Au$_{4}$InSnSb$_{2}$ [I4/mmm, #139], (1 0 0) slab, film 5.6 angstroms in thickness
functional: hybrid DFT (HSE06)
remark: doubtful: it includes the strain energy of another functional's geometry
surface energy: 0.42 J/m²

Zr$_{4}$GeC$_{2}$As [P$\bar{6}$m2, #187], (11$\bar{2}$0) slab, film 8.4 angstroms in thickness
functional: BEEF-vdW
remark: doubtful: it includes the strain energy of another functional's geometry
surface energy: 1.93 J/m²

KRhF$_{6}$ [R$\bar{3}$m, #166], (11$\bar{2}$0) slab, film 7.5 angstroms in thickness
functional: BLYP
remark: doubtful: it includes the strain energy of another functional's geometry
surface energy: 0.09 J/m²

Cs$_{2}$BiF$_{6}$ [P$\bar{3}$m1, #164], (10$\bar{1}$0) slab, film 16.8 angstroms in thickness
functional: DFT (PBEsol)
surface energy: 0.13 J/m²

BaMgO$_{2}$ [Pnma, #62], (0 0 1) slab, film 12.0 angstroms in thickness
functional: MS0
remark: doubtful: it includes the strain energy of another functional's geometry
surface energy: 0.86 J/m²

TaPd [P4/mmm, #123], (1 0 1) slab, film 11.5 angstroms in thickness
functional: WC
remark: doubtful: it includes the strain energy of another functional's geometry
surface energy: 2.36 J/m²

Fe$_{4}$Co$_{3}$ [R$\bar{3}$m, #166], (0001) slab, film 17.0 angstroms in thickness
functional: DFT (PBEsol)
surface energy: 2.81 J/m²

zinc hexafluorostannate (ZnSnF$_{6}$) [R$\bar{3}$, #148], (10$\bar{1}$0) slab, film 7.6 angstroms in thickness
functional: BEEF-vdW
remark: doubtful: it includes the strain energy of another functional's geometry
surface energy: 0.71 J/m²

GaAl$_{4}$AsSb$_{4}$ [Imm2, #44], (1 0 0) slab, film 8.6 angstroms in thickness
functional: vdW-DF3-opt2
remark: doubtful: it includes the strain energy of another functional's geometry
surface energy: 0.68 J/m²

BaGa$_{2}$Ge$_{2}$ [I4/mmm, #139], (1 0 0) slab, film 13.4 angstroms in thickness
functional: DFT (r2SCAN)
surface energy: 0.51 J/m²

Hg2Zn3SeTe4 [R3m], (11-20) surface, 6.5 Å film
functional: N12
remark: doubtful: it includes the strain energy of another functional's geometry
surface energy: 0.16 J/m²

Y$_{3}$N$_{2}$ [R$\bar{3}$m, #166], (11$\bar{2}$0) slab, film 6.9 angstroms in thickness
functional: DFT (r2SCAN)
surface energy: 1.39 J/m²